First-principles data

Crystal & Symmetry & Functional & Result & lab value \\
\hline
wurtzite ZnSe & - & r2SCAN meta-GGA & stiffness matrix element C13 36.38 GPa; stiffness matrix element C33 129.3 GPa; stiffness matrix element C44 25.14 GPa; ν_VRH 0.300; polycrystalline P-wave velocity 4.465 km/s; isotropic aggregate V_S 2.384 km/s & ZnSe (F-43m): longitudinal speed of sound = 4.27 km/s (298 K), transverse speed of sound = 2.46 km/s; ZnSe (sphalerite, F-43m): Poisson's ratio = 0.28 (CVD material) \\
YCd2InO5 & P63/mmc, #194 & GGA-PBEsol & stiffness matrix element C13 95.38 GPa; stiffness matrix element C33 185.3 GPa; stiffness matrix element C44 26.07 GPa; ν_VRH 0.381; polycrystalline P-wave velocity 5.310 km/s; isotropic aggregate V_S 2.328 km/s & - \\
AuAlSe2 & P63/mmc & GGA-PBE & stiffness matrix element C13 37.75 GPa; stiffness matrix element C33 248.0 GPa; stiffness matrix element C44 9.07 GPa; ν_VRH 0.336; polycrystalline P-wave velocity 3.666 km/s; isotropic aggregate V_S 1.823 km/s & - \\
GaAl5P3As3 & P3m1, #156 & GGA-PBEsol & stiffness matrix element C13 39.50 GPa; stiffness matrix element C33 160.0 GPa; stiffness matrix element C44 33.82 GPa; ν_VRH 0.275; Vickers hardness (empirical model) 6.303 GPa; polycrystalline P-wave velocity 6.341 km/s & - \\
SnS2 & I-42d, #122 & GGA-PBEsol & stiffness matrix element C13 17.05 GPa; stiffness matrix element C33 29.99 GPa; stiffness matrix element C44 14.98 GPa; polycrystalline P-wave velocity 2.440 km/s; isotropic aggregate V_S 1.401 km/s; Debye temperature derived from elastic moduli 153.4 K & - \\
Ga3ScO6 & R3 & GGA-PBE & stiffness matrix element C13 110.6 GPa; stiffness matrix element C33 285.2 GPa; stiffness matrix element C44 68.89 GPa; ν_VRH 0.316; polycrystalline P-wave velocity 7.258 km/s; isotropic aggregate V_S 3.763 km/s & - \\
PbSi4C5 & I-4, #82 & GGA-PBEsol & stiffness matrix element C13 123.5 GPa; stiffness matrix element C33 337.3 GPa; stiffness matrix element C44 196.2 GPa; ν_VRH 0.189; polycrystalline P-wave velocity 8.520 km/s; isotropic aggregate V_S 5.275 km/s & - \\
TiSiC2 & P-4m2 & GGA-PBE & stiffness matrix element C13 127.9 GPa; stiffness matrix element C33 292.4 GPa; stiffness matrix element C44 53.61 GPa; ν_VRH 0.346; polycrystalline P-wave velocity 8.661 km/s; isotropic aggregate V_S 4.207 km/s & - \\